ZnCdMg2O4 in Pm by MACE-MPA-0 (machine-learned potential) -> Hill shear modulus 33.69 GPa, isotropic Young's modulus in the Voigt–Reuss–Hill (VRH) scheme 91.02 GPa, VRH Poisson's ratio 0.351, v_L (polycrystal) 5.688 km/s, transverse acoustic velocity v_T in polycrystalline form 2.727 km/s, Debye temperature derived from elastic moduli 385.3 K
GeBrI in P3m1 by optB88-vdW -> Hill shear modulus 9.97 GPa, isotropic Young's modulus in the Voigt–Reuss–Hill (VRH) scheme 25.49 GPa, elastic constant C11 42.83 GPa, elastic constant C12 12.78 GPa, elastic constant C13 10.82 GPa